Calculated properties

r2SCAN meta-GGA predicts that the (110) face of YSc2Ni3 intermetallic (space group P4/mmm) (4.5 Å film) has a workfunction of 3.06 eV.
v2-sregTM predicts that the (001) surface of Sc2SbSe (space group Pmmn) (20.7 Å film) has an electronic DOS in a window of about ±0.2 eV centered on the Fermi energy of 0.519 states/eV per atom.
r2SCAN+SOC predicts that the (110) surface of Nb5Ru3 (space group P4/mmm) (11.2 Å film) (remark: doubtful: it includes the strain energy of another functional's geometry) has a surface energy σ of 2.26 J/m^2.
HSE06 hybrid DFT predicts that neutral interstitial palladium in Ba8Pd3Cu intermetallic (space group R-3m) (24-atom cell) has an electronic DOS in a window of about ±0.4 eV centered on the Fermi energy of 0.568 states/eV per atom.
r2SCAN meta-GGA predicts that a neutral platinum vacancy in Hf2Pt3Ni3 intermetallic (space group P6_3/mmc) (48-atom cell) has an electronic DOS in a window of about ±0.4 eV centered on the Fermi energy of 0.220 states/eV per atom.
r2SCAN+SOC gives a neutral Ti vacancy (next to 2 Ge, 3 Si and 10 Ti) in Ti10Ge3Si3 (space group Amm2) (32-atom cell) an electronic DOS in a window of about ±0.4 eV centered on the Fermi energy of 0.657 states/eV per atom.
DFT-LDA predicts that the (100) surface of YWN3 (space group Ama2) (3.7 Å film) has an electron affinity χ of 3.06 eV.
r2SCAN+D3(BJ) predicts that tin-site gallium in zirconium titanium tin selenide ZrTiSnSe6 (space group P3m1) (1 in 4) has a cell length a of 3.705 Å, a c-axis lattice parameter of 18.24 Å, an average distance from the impurity site to the 6 nearest atoms of 2.602 Å and a relative change in volume per atom of -2.054 %.
r2SCAN meta-GGA gives the (110) face of cesium hexafluoroplatinate(IV) (Cs2PtF6) (space group Fm-3m) (12.7 Å film) a surface energy σ of 0.17 J/m^2.
r2SCAN meta-GGA gives tantalum-site rhenium (site 2 of 2) in anosovite-type tantalum(V) nitride (1 in 18) a net spin magnetisation per cell of 2 μ_B and a largest local spin magnetic moment μ_spin of 0.878 μ_B.
MS-PBEl predicts that the (110) face of ZrNbMn2 intermetallic (space group Fm-3m) (6.5 Å film) has an electronic DOS in a window of about ±0.2 eV centered on the Fermi energy of 0.988 states/eV per atom, a spin polarization near the Fermi level of -38.70 % and a largest local spin magnetic moment μ_spin of 2.949 μ_B.
r2SCAN meta-GGA predicts that the (11-20) face of Zn3CdSe3Te (space group P3m1) (8.2 Å film) has a calculated Eg of 2.12 eV.